Computed values

PBEsol gives Ag2CuVTe4 (P-42m) an elastic Debye temperature of 150.3 K.
PBEsol predicts that Ag$_{2}$SiSeTe$_{2}$ (Cmc2$_{1}$, #36) has an elastic Debye temperature of 177.4 K.
PBEsol+SOC gives SrAsH (P2$_{1}$/m, #11) an elastic Debye temperature of 273.2 K.
PBEsol gives PbGe$_{3}$Si$_{6}$ (Imm2, #44) an elastic Debye temperature of 359.7 K.
PBEsol gives MgCd2ZnS4 (P-42m) an elastic Debye temperature of 267.4 K.
PBEsol gives Ti$_{2}$VGe$_{6}$ (C222, #21) an elastic Debye temperature of 512.1 K.
r2SCAN gives AuCuInGaTe$_{2}$Se$_{2}$ (P1, #1) an elastic Debye temperature of 191.6 K.
HSE06 predicts that NbPt2Al (P4/mmm) has an elastic Debye temperature of 340.3 K.